Computed values

Pd₂Ba₃P₂ (Immm) | r²SCAN+rVV10 | Ba 5d contribution to N(EF) in states per eV per Ba atom 0.25 | Pd 4d contribution to N(EF) in states per eV per Pd atom 0.26 | P 3p contribution to N(EF) in states per eV per P atom 0.28
BaLaAs2S6 (P21/c) | r²SCAN+rVV10 | elastic stiffness C44 22.7 GPa | elastic stiffness C55 25.7 GPa | elastic stiffness C66 16.5 GPa | elastic stiffness C15 7.7 GPa | elastic stiffness C25 2.2 GPa | elastic stiffness C35 5.8 GPa
Ga₅RuCo₄ (P4/mmm) | r2SCAN | Ga 4p electron count per atom (filled states) 2.3 | EF-referenced center of mass of the occupied Ga 4p partial DOS -4.61 eV
Sn₂In₃IrSc₃ (P6̄2m) | r2SCAN | In 5p electron count per atom (filled states) 2.3 | EF-referenced center of mass of the occupied In 5p partial DOS -3.92 eV | Sn 5s electron count per atom (filled states) 1.3 | EF-referenced center of mass of the occupied Sn 5s partial DOS -8.29 eV | Sn 5p electron count per atom (filled states) 3.2 | EF-referenced center of mass of the occupied Sn 5p partial DOS -3.16 eV
V₂CaO₄ (P2₁/c) | r²SCAN+U | average Bader volume per Ca atom 10.7 Å3 | average Bader volume per V atom 8.0 Å3 | average Bader volume per O atom 11.9 Å3
Y2Cu6Ga (P-3m1) | r2SCAN | average net Bader charge per Y atom 1.67 e | average net Bader charge per Cu atom -0.48 e | average net Bader charge per Ga atom -0.48 e
Nb₂NdCsO₇ (Pmc2₁) | r2SCAN | Cs 5p electron count per atom (filled states) 5.9 | centre of gravity of the occupied Cs 5p states with respect to the top of the valence band -6.08 eV | Nd 5d electron count per atom (filled states) 1.2 | centre of gravity of the occupied Nd 5d states with respect to the top of the valence band -2.42 eV | Nb 4d electron count per atom (filled states) 2.5 | centre of gravity of the occupied Nb 4d states with respect to the top of the valence band -3.32 eV
CaCu₃O₁₃P₃ (P2₁/m) | r2SCAN | Cu 3d electron count per atom (filled states) 9.0 | centre of gravity of the occupied Cu 3d states with respect to the top of the valence band -3.05 eV | P 3p electron count per atom (filled states) 1.0 | centre of gravity of the occupied P 3p states with respect to the top of the valence band -5.44 eV | O 2p electron count per atom (filled states) 5.0 | centre of gravity of the occupied O 2p states with respect to the top of the valence band -3.32 eV